Calculated properties

| Crystal | Theory | Ratio of the Eckart tunneling-corrected to the uncorrected rate constant for the highest TS at 100 °C | Ratio of the Eckart tunneling-corrected to the uncorrected rate constant for the highest TS at 200 °C | Ratio of the Eckart tunneling-corrected to the uncorrected rate constant for the highest TS at 300 °C | Ratio of the Eckart tunneling-corrected to the uncorrected rate constant for the highest TS at 400 °C |
|---|---|---|---|---|---|
| gas-phase proton-transfer reaction B(CH3)3 + CH3OH → B(CH3)2(OCH3) + CH4 | ωB97M-V//ωB97X-D3(BJ) | 4.4 | 2.3 | 1.7 | 1.5 |